Computed values

Ca2 Ge3 O10 Si1 (P-1); rigid-ion Morse (force field); bulk modulus: 93 GPa
As4 Ca4 Hg1 Zn3 (P1); DFT (PBEsol); longitudinal speed of sound in a polycrystal: 4.131 km/s; transverse speed of sound in a polycrystal: 2.213 km/s; elastic Debye temperature: 259.5 K
Al2 Mo1 Ni1 (Fm-3m), under biaxial strain of +3% in the (001) plane, other dimensions fixed; EAM (force field); energy relative to the unstrained cell: 12.96 meV/atom; mean in-plane stress, positive in tension: 4.210 GPa
Ag1 Au1 Ti4 (Cmmm); HISS+SOC; volume: 16.8 Å³/atom